DFT results

| Formula | Symmetry | Case | Theory | Remark | Result |
|---|---|---|---|---|---|
| 2H-MoTe2 | P63/mmc | Ir substituting for Mo, 1 in 8 | rVV10 | doubtful: it includes the strain energy of another functional's geometry | substitution energy 1.47 eV |
| cubic In1 Sn1 Sr2 (110) surface | Fm-3m | 8.5 Å thick film | PBEsol | - | surface energy 0.58 J/m² |
| orthorhombic Ba2 O3 Sr1 | Immm | - | PBEsol | - | shear modulus (Hill average) 42.42 GPa; Young's modulus (Hill average) 108.4 GPa; Poisson's ratio (Hill average) 0.278; longitudinal speed of sound in a polycrystal 4.854 km/s; transverse speed of sound in a polycrystal 2.692 km/s; elastic Debye temperature 332.2 K |
| tetragonal Mo1 Ni2 | I4/mmm | - | MACE-MPA-0 (machine-learned potential) | - | volume 12.5 Å³ per atom |
| Ga5AlN5P | Cm | - | vdW-DF-cx | - | theoretical gap between filled and empty levels 0.000 eV |
| CuAl3 | P-3m1 | Si substituting for Al (site 3 of 7), 2.08% Si | PBEsol | - | density of states within about 0.4 eV of the Fermi level 0.366 states/eV per atom |
| FeAl6Si2 | P-62m | (10-10) surface, 11.5 Å film | r2SCAN | - | density of states within about 0.2 eV of the Fermi level 0.246 states/eV per atom |
| Nb13Au3 | Pmmm | neutral Au-on-Nb antisite (site 3 of 6), 32-atom cell, Nb-rich | r2SCAN | - | formation energy 0.79 eV |